Calculated properties

1. low-density amorphous InGaZnO$_4$ (5.24 g/cm³), O atom (bonded to 1 Ga and 2 Zn; 3.02 Å from the defect) at an O vacancy (charge +2; the missing O was bonded to 2 Ga and 1 Zn; nearest metals Ga at 2.3 Å, Ga at 2.8 Å, Zn at 3.4 Å and In at 4.0 Å): HSE06 on r2SCAN geometries (remark: such values missed their lab check; a learned potential made the glass) ¹⁷O C_Q 4.85 MHz